## hexagonal Sn₃Zr₂Sc₃ (space group P6₃/mcm, #193)
r²SCAN results
net magnetization: 0.00 Bohr magnetons per atom

## tetragonal PbPd₂La₂ (space group P4/mbm, #127)
r²SCAN results
net magnetization: 0.00 Bohr magnetons per atom

## trigonal Y₂Pm₂O₅Se (space group P-3m1, #164)
r²SCAN results
remark: 4f moments left out
net magnetization: 0.00 Bohr magnetons per atom

## HgIn14Ge6S28 (space group P1)
r2SCANh results
net magnetization: 0.00 Bohr magnetons per atom

## filled beta-Mn-type Pt₂Mo₃N
r²SCAN results
net magnetization: 0.00 Bohr magnetons per atom

## tetragonal GaY₄Te₃ (space group P4₁22, #91)
r²SCAN results
net magnetization: 0.00 Bohr magnetons per atom

## tetragonal ZnAuNi (space group P4/nmm, #129)
r2SCAN+rVV10 results
net magnetization: 0.00 Bohr magnetons per atom

## orthorhombic Bi₃SbSe₆ (space group Pmc2₁, #26)
r2SCAN+rVV10 results
net magnetization: 0.00 Bohr magnetons per atom

## tetragonal MoSc₂Si₂ (space group P4/mbm, #127)
r²SCAN results
net magnetization: 0.00 Bohr magnetons per atom

## RhCu3H (space group P4/mmm)
r²SCAN results
net magnetization: 0.00 Bohr magnetons per atom

## AlIrO3 (space group P63/mmc)
r²SCAN results
net magnetization: 0.00 Bohr magnetons per atom

## UTaO5 (space group C2/c)
r2SCAN+U results
net magnetization: 0.00 Bohr magnetons per atom

## monoclinic CuLiSi₂B₁₂ (space group Cc, #9)
r²SCAN results
net magnetization: 0.00 Bohr magnetons per atom

## HgZnO2 (space group R-3m)
HSE results
net magnetization: 0.00 Bohr magnetons per atom

## orthorhombic SnS (space group Pmn2₁, #31)
HSE06+D3 results
net magnetization: 0.00 Bohr magnetons per atom

## cubic Re₃WNb₂Ta₂ (space group Pn-3m, #224)
r²SCAN results
net magnetization: 0.00 Bohr magnetons per atom